Simulation summary

Task: estimate the r2SCAN result for the (001) Ti<sub>5</sub>N<sub>4</sub> surface [I4/mmm, no. 139].
Answer: r2SCAN E<sub>ads</sub>(H<sub>2</sub>, molecular) -0.11 eV

Task: estimate the r2SCAN result for the (110) Mg<sub>4</sub>NdCa<sub>2</sub>Ge<sub>4</sub> surface [Immm, no. 71].
Answer: surface energy σ 0.88 J/m^2

Task: estimate the r2SCAN result for La2Sc2Ru3H2 [I4/mmm].
Answer: average volume per atom 17.7 Å3/atom

Q: What does PBE give for Cu<sub>4</sub>CsSe<sub>3</sub> [P4/mmm, no. 123]?
A: The E<sub>form</sub> is -0.36 eV atom⁻¹.

Task: estimate the r2SCAN result for YNiP [I41md].
Answer: E<sub>form</sub> -1.33 eV atom⁻¹

Q: What does r2SCAN give for PtLu<sub>2</sub> [P-3m1, no. 164]?
A: The magnetization M is 0.00 μB/atom.

Q: What does HSE (33% exact exchange) with charged-cell correction give for a crystal of GaP grown at anion share 0.35 and a temperature of 900 °C, with beryllium doping of 10^19.1 per cm³?
A: The acceptor ionization energy is 0.0392 eV.

Q: What does r2SCAN give for SnScBaSe [Cmcm, no. 63]?
A: The calculated bandgap energy is 0.00 eV.

Task: estimate the HSE06+D3 result for SnCaI<sub>4</sub> [C2/m, no. 12].
Answer: calculated bandgap energy 2.69 eV

Q: What does VASP (PBEsol, Makov-Payne) give for Sn in Al36Ga10B2N48 at −1.5% strain?
A: The (+/−) level depth is 0.124 eV, the effective Hubbard U of the defect is 0.0930 eV and the E<sub>opt</sub> is 1.09 eV.

Q: What does VASP (PBEsol with hybrid band edges) give for a crystal of SnSe grown at anion share 1 and a temperature of 350 °C, with sodium doping of 10^17.5 per cm³?
A: The log10 of the free hole concentration p in cm⁻³ is 18.33 and the supersaturation of the dopant is -0.427 eV.

Task: estimate the VASP (PBEsol) result for diamond (C), doped with 10^18.5 cm⁻³ B, grown at 1000 °C with 10^−1 bar of hydrogen, annealed at 600 °C (remark: hydrogen from H2 or its compound with the anion, whichever gives it the lower chemical potential; an upper limit).
Answer: log10 of the compensating charge concentration in cm⁻³ 12

Q: What does our DFT code (r2SCAN) give for a 4H-SiC crystal grown at 1200 °C (anion share 1) with Al incorporated at 10^15.4 cm⁻³ (remark: an upper limit)?
A: The log10 of the compensating charge concentration in cm⁻³ is 12.

Task: estimate the HSE06 result for Zr<sub>2</sub>Sr<sub>3</sub>O<sub>7</sub> [I4/mmm, no. 139].
Answer: calculated minimum direct energy gap 5.03 eV

Q: What does r2SCAN give for calcium zirconium borate [R-3, no. 148]?
A: The average volume per atom is 11.3 Å3/atom.

Q: What does r2SCAN+rVV10 give for Ga<sub>2</sub>TeS<sub>2</sub> [I4<sub>1</sub>md, no. 109]?
A: The E<sub>form</sub> is -0.69 eV atom⁻¹.

Task: estimate the r2SCAN result for the (211) surface of CsCl-type MgPd [Pm-3m].
Answer: surface energy σ 1.37 J/m^2

Q: What does an optimally tuned hybrid (PBE-based) give for SnAlCuSe<sub>4</sub> [I-4, no. 82]?
A: The tuned short-range exact-exchange mixing parameter is 30.9 % and the second central moment of the Wannier function used in the tuning procedure is 2.39 Å².

Task: estimate the rev-vdW-DF2 result for MgSrH<sub>4</sub> [Cmc2<sub>1</sub>, no. 36].
Answer: ρ<sub>calc</sub> 2.60 g/cm³

Q: What does r2SCAN give for interstitial H (H<sub>i</sub>) in Ni<sub>4</sub>YGe<sub>2</sub> [P4<sub>2</sub>/mnm, no. 136]?
A: The binding energy of a single interstitial H atom is 0.11 eV, the relaxation volume Ω<sub>rel</sub> of an interstitial hydrogen atom is 3.8 Å^3 and the net cell magnetic moment change ΔM for one added H atom is 0.00 μ_B.

Task: estimate the r2SCAN result for Er2Ni2I [R-3m].
Answer: E<sub>form</sub> -0.73 eV atom⁻¹

Task: estimate the DD-r2SCANH with spin-orbit coupling result for Bi<sub>2</sub>CsF<sub>7</sub> [C2/c, no. 15].
Answer: calculated bandgap energy 7.62 eV

Q: What does r2SCAN+rVV10 give for the (310) Ca<sub>5</sub>HO<sub>4</sub> surface [I4/m, no. 87]?
A: The surface energy σ is 0.51 J/m^2.

Q: What does HSE06 give for SnBa<sub>2</sub>P<sub>2</sub> [Pnma, no. 62]?
A: The calculated minimum direct energy gap is 1.17 eV.